DFT results

With DFT (PBEsol), we obtain for ZrO2 in P42/nmc (remark: doubtful) an elastic Debye temperature of 528.6 K.
Calculations on Pt3SSe5 in P3m1 (+3% biaxial strain in the (0001) plane) with PBE+D3(BJ) yield a lattice constant a of 3.853 Å, a lattice constant c of 13.75 Å, a density of 9.506 g/cm³, a mean distance to the nearest neighbour of 2.529 Å, a shortest distance from Pt to its first shell of neighbours of 2.481 Å and a longest distance from Pt to its first shell of neighbours of 2.545 Å.
With PET-OMat-S (machine-learned potential), we obtain for monoclinic W$_{3}$Co$_{3}$SnGeSi$_{2}$ in Pm, monoclinic a shear modulus (Hill average) of 51.53 GPa, a Young's modulus (Hill average) of 141.4 GPa, a Poisson's ratio (Hill average) of 0.372, a longitudinal speed of sound in a polycrystal of 4.803 km/s, a transverse speed of sound in a polycrystal of 2.169 km/s and an elastic Debye temperature of 296.6 K.
With PET-MAD-S 1.6 (machine-learned potential), we obtain for rhombohedral TaSiC$_{2}$ in R3m, rhombohedral a volume of 12.2 Å³/atom.